Calculated properties

Task: estimate the r2SCAN result for tetragonal Sn₃In₄Ba (P4/mmm, #123).
Answer: colour CIELAB (L*) 84, colour CIELAB (a*) -1, colour CIELAB (b*) -2 and colour CIELAB (C*) 3